Computed values

According to r²SCAN with independent particles and HSE06's gap, at 589 nm, KLuO2 (space group R-3m) (gap: HSE06, wavelength: 589, thickness: 500) has a refractive index n at 589 nm (below the direct band gap) of 1.86 and a refractive-index anisotropy Δn at 589 nm (when below the direct energy gap) of 0.069.
At the r²SCAN+rVV10 with independent particles and r²SCAN+rVV10's gap, at 589 nm level, GaTeCl (space group Pnnm) (gap: own, wavelength: 589, thickness: 500) shows a refractive index n at 589 nm (below the direct band gap) of 2.76 and a refractive-index anisotropy Δn at 589 nm (when below the direct energy gap) of 0.486.
At the r²SCAN+rVV10 with independent particles and HSE06's gap, at 589 nm level, AcCl3 (space group P63/m) (gap: HSE06, wavelength: 589, thickness: 500) shows a refractive index n at 589 nm (below the direct band gap) of 1.86 and a refractive-index anisotropy Δn at 589 nm (when below the direct energy gap) of 0.030.
According to r²SCAN with independent particles and HSE06's gap, at 589 nm, Na₂HfF₆ (space group P3̄1m) (gap: HSE06, wavelength: 589, thickness: 500) has a refractive index n at 589 nm (below the direct band gap) of 1.43 and a refractive-index anisotropy Δn at 589 nm (when below the direct energy gap) of 0.004.
At the r²SCAN with independent particles and HSE06's gap, at 589 nm level, Na₂SnI₄ (space group C2/m) (gap: HSE06, wavelength: 589, thickness: 500) shows a refractive index n at 589 nm (below the direct band gap) of 2.51 and a refractive-index anisotropy Δn at 589 nm (when below the direct energy gap) of 0.688.
According to r²SCAN with independent particles and G0W0's gap, at 589 nm, SnMoO₃F₂ (space group P1) (gap: G0W0, wavelength: 589, thickness: 500) has a refractive index n at 589 nm (below the direct band gap) of 2.04 and a refractive-index anisotropy Δn at 589 nm (when below the direct energy gap) of 0.234.
According to r²SCAN with independent particles and r²SCAN's gap, at 589 nm, Ca(N₃)₂ (space group Fddd) (gap: own, wavelength: 589, thickness: 500) has a refractive index n at 589 nm (below the direct band gap) of 2.09 and a refractive-index anisotropy Δn at 589 nm (when below the direct energy gap) of 0.858.
According to r²SCAN with independent particles and HSE06's gap, at 589 nm, Pb₂(BO₃)F (space group P1) (gap: HSE06, wavelength: 589, thickness: 500) has a refractive index n at 589 nm (below the direct band gap) of 2.07 and a refractive-index anisotropy Δn at 589 nm (when below the direct energy gap) of 0.155.
According to r²SCAN with independent particles and HSE06's gap, at 589 nm, BaBC3N3 (space group R-3c) (gap: HSE06, wavelength: 589, thickness: 500) has a refractive index n at 589 nm (below the direct band gap) of 2.21 and a refractive-index anisotropy Δn at 589 nm (when below the direct energy gap) of 0.514.
At the r²SCAN+rVV10 with independent particles and HSE06's gap, at 589 nm level, CaHF (space group Pnma) (gap: HSE06, wavelength: 589, thickness: 500) shows a refractive index n at 589 nm (below the direct band gap) of 1.73 and a refractive-index anisotropy Δn at 589 nm (when below the direct energy gap) of 0.014.
According to r²SCAN+rVV10 with independent particles and HSE06's gap, at 589 nm, Cs₃H(SH)₂ (space group C2/m) (gap: HSE06, wavelength: 589, thickness: 500) has a refractive index n at 589 nm (below the direct band gap) of 1.88 and a refractive-index anisotropy Δn at 589 nm (when below the direct energy gap) of 0.114.
According to r²SCAN with independent particles and HSE06's gap, at 589 nm, Y2TiSiO7 (space group Cm) (gap: HSE06, wavelength: 589, thickness: 500) has a refractive index n at 589 nm (below the direct band gap) of 1.84 and a refractive-index anisotropy Δn at 589 nm (when below the direct energy gap) of 0.031.